Q: What does r2SCAN+D3(BJ) give for CaCu₂Cl₄ (P4̄2m)?
A: The formation energy from the elements is -1.4 eV atom⁻¹.

Q: What does MACE-MPA-0 (machine-learned potential) give for MnCu₂I₄ (I4̄2m)?
A: The formation energy from the elements is -0.4 eV atom⁻¹.